Ta at the (11-22)[1-100] symmetric tilt grain boundary in hcp Ru, substituting for Ru 1.2 Å from the boundary plane, one solute atom per 0.95 nm²; DFT-r2SCAN (remark: this method missed its lab check); impurity segregation energy with respect to the substitutional position in bulk Ru (negative = attractive): -0.12 eV